Simulation summary

PET-MAD-S 1.6 (machine-learned potential) run on TaTiW2 in Pmma, 4 + 4 superlattice finished: E_form = -0.03 eV/atom
PBEsol run on MgHfZr in P2_1/m, 2 + 2 superlattice finished: theoretical band gap = 0.00 eV
LDA run on IrRh2Ga3 in P4/mmm finished: density of states N(E) averaged over approximately E_F ± 0.4 eV = 0.422 states/eV per atom
PBEsol+SOC run on TaNbMn2Ni4 in P4/mmm, 1 + 1 superlattice finished: net spin moment = 0.60 μB per atom
PBEsol run on Ca2Cu2BiSb in P-4m2, 2 + 2 superlattice finished: E_form = -0.56 eV/atom
PBEsol run on CsAuCl4 (cesium tetrachloroaurate) in C2/c finished: E_form = -1.01 eV/atom
HSE06 run on NaAgCdSe2 in P3m1 finished: mean atomic volume = 24.6 Å^3/atom
PBEsol run on BaSiGe in P2/c, 2 + 2 superlattice finished: E_form = -0.48 eV/atom
r2SCAN run on W2IrRh in Pmma, 1 + 1 superlattice finished: mean atomic volume = 14.8 Å^3/atom
r2SCAN run on Ti2PSe2, 2D form, two layers, parallel, Se over Ti finished: theoretical band gap = 0.00 eV
r2SCAN run on CaMnO2 in Pmmn, 4 + 4 superlattice (remark: not the ground state) finished: mean atomic volume = 12.4 Å^3/atom
HSE06 run on wurtzite MgS in P63mc finished: theoretical band gap = 4.53 eV